[GGA-PBEsol] tetragonal HfF2 [#139]: average volume per atom = 12.2 Å³ per atom